Q: What does r2SCAN+rVV10 give for MoCl5 adsorbed on a full inhibitor layer of butanal (bound by butanal → C4H7O* + ½ H2; 3.8 per nm²), less one molecule per cell, on bare Ru(0001) (1.57 nm² cell) (remark: not checked against measurements; the inhibitors move aside, over an unknown barrier)?
A: The molecular adsorption energy (negative if bound) is -4.31 eV.